* ZrPSe (space group Immm, orthorhombic): DFT (PBEsol) (remark: without LO-TO splitting) highest phonon wavenumber at q = 0 (without LO–TO splitting) 363 1/cm
* Ca4BiTe2Br (space group I4/mmm), at 2 GPa: MACE-MPA-0 (machine-learned potential) (remark: without LO-TO splitting) highest phonon wavenumber at q = 0 (without LO–TO splitting) 186 1/cm
* Mg6SO3Se2 (space group P1, triclinic), under 6 GPa pressure: DFT (PBEsol) (remark: without LO-TO splitting) highest phonon wavenumber at q = 0 (without LO–TO splitting) 623 1/cm
* Ba2AlO3Br (space group P4/nmm, tetragonal): MACE-MPA-0+D3(BJ) (machine-learned potential) (remark: without LO-TO splitting) highest phonon wavenumber at q = 0 (without LO–TO splitting) 695 1/cm